{"formula": "SnSiC2", "sg": "P3m1", "case": "P3m1 order with 38% unlike pairs", "xc": "PBE+D3", "remark": "doubtful: it includes the strain energy of another functional's geometry", "heat of formation [eV per atom]": 0.40}
{"formula": "TbFeCu4Sn", "sg": "#62", "xc": "DFT (PBE)", "heat of formation [eV per atom]": -0.15}
{"formula": "La2ScHf", "sg": "#25", "xc": "PET-OMat-S (machine-learned potential)", "heat of formation [eV per atom]": 0.24}
{"formula": "ordered In0.5Ga0.5S", "sg": "#187", "xc": "optB86b-vdW", "heat of formation [eV per atom]": -0.66}
{"formula": "ordered Zr0.5Ti0.5S2", "sg": "#125", "case": "P4/nbm starting geometry", "xc": "DFT (PBE)", "heat of formation [eV per atom]": -1.19}
{"formula": "ScRuCd2", "sg": "#225", "xc": "SevenNet-0 (machine-learned potential)", "heat of formation [eV per atom]": -0.07}
{"formula": "NaBS2", "sg": "#14", "xc": "DFT (PBEsol)", "heat of formation [eV per atom]": -0.72}
{"formula": "WReS2Te2", "sg": "#187", "xc": "PET-OMat-S (machine-learned potential)", "remark": "doubtful: it includes the strain energy of another functional's geometry", "heat of formation [eV per atom]": -0.11}
{"formula": "Al3NAs2", "sg": "#156", "xc": "PET-OMat-S+D3(BJ) (machine-learned potential)", "heat of formation [eV per atom]": -0.41}
{"formula": "PbVO3", "sg": "#99", "case": "ferromagnetic order", "xc": "PBE+D3(BJ)", "heat of formation [eV per atom]": -1.91}
{"formula": "InGaTe3", "sg": "#194", "xc": "DFT (PBEsol)", "heat of formation [eV per atom]": -0.07}
{"formula": "PrAlO2S", "sg": "#123", "xc": "DFT (PBE)", "heat of formation [eV per atom]": -2.33}
{"formula": "PbCdTe2", "sg": "#31", "xc": "DFT (PBEsol)", "heat of formation [eV per atom]": -0.28}
{"formula": "GaAl2Sb3", "sg": "Imm2", "xc": "SevenNet-l3i5+D3(BJ) (machine-learned potential)", "heat of formation [eV per atom]": -0.09}
{"formula": "spinel ZnY2Se4", "xc": "PET-OMat-S (machine-learned potential)", "heat of formation [eV per atom]": -1.52}
{"formula": "Ti3V3Al2C4", "sg": "#156", "xc": "WC", "remark": "doubtful: it includes the strain energy of another functional's geometry", "heat of formation [eV per atom]": -0.74}
{"formula": "PtAu3Sn4", "sg": "P2/m", "xc": "DFT (PBEsol)", "heat of formation [eV per atom]": -0.31}
{"formula": "Na4Au3", "sg": "#65", "xc": "rev-vdW-DF2", "remark": "doubtful: it includes the strain energy of another functional's geometry", "heat of formation [eV per atom]": -0.23}
{"formula": "BaFe2PbO6", "sg": "#123", "xc": "DFT (PBE)", "heat of formation [eV per atom]": -1.52}
{"formula": "SrAlS2F", "sg": "#123", "xc": "revPBE", "heat of formation [eV per atom]": -1.92}
{"formula": "I-AuBr", "xc": "optB88-vdW", "remark": "doubtful: it includes the strain energy of another functional's geometry", "heat of formation [eV per atom]": -0.27, "observed": "AuBr (phase not stated): formation enthalpy = -14 kJ/mol (298 K)"}
{"formula": "Sn2GeSe6", "sg": "#162", "xc": "r2SCAN+D3(BJ)", "heat of formation [eV per atom]": -0.34}
{"formula": "In2SeS", "sg": "R3m", "xc": "SevenNet-l3i5+D3(BJ) (machine-learned potential)", "heat of formation [eV per atom]": -0.54}
{"formula": "Co2Ag", "sg": "#140", "xc": "DFT (PBEsol)", "heat of formation [eV per atom]": 0.80}
{"formula": "ordered Hf0.5Ti0.5RuO4", "sg": "#99", "xc": "WC", "remark": "doubtful: it includes the strain energy of another functional's geometry", "heat of formation [eV per atom]": -2.02}
{"formula": "Mo5Ni", "sg": "P-6m2", "xc": "TPSS", "heat of formation [eV per atom]": 0.36}
{"formula": "CdGeAs4P2", "sg": "#187", "xc": "MACE-MPA-0 (machine-learned potential)", "heat of formation [eV per atom]": 0.17}
{"formula": "ordered Ta0.5Nb0.5SSe", "sg": "#187", "xc": "DFT (PBEsol)", "remark": "doubtful: it includes the strain energy of another functional's geometry", "heat of formation [eV per atom]": -0.99}
{"formula": "ZrTaSi2", "sg": "#59", "xc": "PET-OMAD-S (machine-learned potential)", "heat of formation [eV per atom]": -0.48}
{"formula": "T2-V5B2Si", "xc": "vdW-DF", "remark": "doubtful: it includes the strain energy of another functional's geometry", "heat of formation [eV per atom]": -0.61}
{"formula": "Al2NP", "sg": "#160", "xc": "MS2", "heat of formation [eV per atom]": -0.75}
{"formula": "InB5P6", "sg": "#8", "xc": "PET-OMAD-S (machine-learned potential)", "heat of formation [eV per atom]": -0.17}